First-principles data

Sc2CuAgTe4 in Ima2 by PBEsol -> hole mass (harmonic mean over directions) 0.288 m_e
Sc2BiSbSe6 in Cm by LDA -> theoretical band gap 0.91 eV
PbS2 in P63mc by r2SCAN+rVV10 (remark: doubtful: the gap is so narrow that the bands may be inverted) -> mean electron mass 0.29 m_e
Sr₂Ni₃ in P-3m1 by r2SCAN (remark: without LO-TO splitting) -> top optical phonon 262 cm-1
Ti₃Si in Pm-3n, on the lattice of V3Si by PBEsol (remark: doubtful) -> shear modulus (Hill average) 95.18 GPa, Young's modulus (Hill average) 254.7 GPa, elastic constant C12 173.7 GPa, Poisson's ratio (Hill average) 0.338, longitudinal speed of sound in a polycrystal 8.315 km/s, transverse speed of sound in a polycrystal 4.115 km/s
Cr₇Ge in Pm-3, +2% biaxial strain in the (111) plane, other dimensions held by mBEEF -> density of states within about 0.2 eV of the Fermi level 0.783 states/eV per atom
C7H5NTe5 in P-1 by HSE06+D3(BJ) (remark: doubtful: the cells may differ in a second way, such as a distortion that only some of them made, so their differences needn't come from the stated change) -> theoretical band gap 0.47 eV
NbO in Pm-3m, +1.5% uniaxial strain along [111] by HSE06 -> density of states within about 0.2 eV of the Fermi level 0.235 states/eV per atom
Co3Si in Pmmn by PBEsol+DMFT -> theoretical band gap 0.00 eV; vs lab value: Co3Si (phase not stated): band gap = 0 eV (metallic, no gap)
Fe₄Pt₂Au₃ in Imm2 by r2SCAN -> volume 14.9 Å³/atom
MoIr₃Al₂ in P4/mmm by SG4 -> density of states within about 0.2 eV of the Fermi level 0.277 states/eV per atom, shear modulus (Hill average) 159.9 GPa, Young's modulus (Hill average) 403.0 GPa, elastic constant C11 518.6 GPa, elastic constant C12 139.4 GPa, elastic constant C13 204.8 GPa
MnWC₂ in P6₃/mmc, on the lattice of MnWN2 by WC -> net moment 0.13 μB/atom
HgZn₄S₂Te₃ in Cm by PBEsol -> energy of formation -0.45 eV/atom
YSc₂S₃ in P-3m1, -1% uniaxial strain along [11-20] by r2SCAN -> volume 18.8 Å³/atom
ordered Si₀.₅Ge₀.₂₅Sn₀.₂₅ in Pmm2, +1.5% biaxial strain in the (001) plane by PET-OMAD-S (machine-learned potential) -> volume 24.2 Å³/atom
VPt₂S₆ in R-3, spins alternating (0001) planes by r2SCAN+rVV10 -> density 6.344 g/cm³, mean distance to the nearest neighbour 2.390 Å
HfPt₂S₆ in P-31m by evGW0@r2SCAN -> theoretical band gap 2.16 eV
Pb₃Te₄ in C2/m by vdW-DF2 -> volume 41.2 Å³/atom
RbIrBiO₆ in P312 by vdW-DF-C09 -> net moment 0.11 μB/atom
Rb₂InBiCl₆ in R3, on the lattice of K2InBiCl6 by LDA -> theoretical band gap 1.90 eV
NpOSe in P4/nmm, +0.8% uniaxial strain along [100] by TASK (remark: doubtful) -> density of states within about 0.2 eV of the Fermi level 0.884 states/eV per atom, spin polarisation near the Fermi level 98.89 %
BaZrO3 in I4/mcm by MACE-MPA-0+D3(BJ) (machine-learned potential) -> energy of formation -3.47 eV/atom; vs lab value: BaZrO3 (Pm-3m): formation enthalpy = -1779.5 kJ/mol (298 K)
Rb2MnH4 in I4/mmm, on the lattice of Rb2MgH4 by PBEsol+SOC -> net moment 0.68 μB/atom
ordered CdSe₀.₂Te₀.₈ in I-4, +6.75% shear strain between [110] and [001] by PET-MAD-S 1.6+D3(BJ) (machine-learned potential) -> energy relative to the unstrained cell 9.159 meV/atom, shear stress 1.318 GPa